Q: What does hybrid DFT (HSE06) give for H_O (one H on an O site) in amorphous In-Sn-Zn oxide with In:Sn:Zn = 1:1:1 (sample of 12 electron-trapping sites, Fermi energy at the conduction band edge) (remark: a learned potential made the glass; not checked against measurements)?
A: The percentage of sites with q = +1 as the lowest-energy charge state is 100 %.

Q: What does HSE06 (relaxed in HSE06) give for interstitial H in amorphous In-Ga-Mg oxide (In:Ga:Mg = 1:1:1) (16 sampled sites that can trap electrons, Fermi level at the conduction band minimum) (remark: a learned potential made the glass; not checked against measurements)?
A: The percentage of sites with q = +1 as the lowest-energy charge state is 94 % and the percentage of sites with q = -1 as the lowest-energy charge state is 6 %.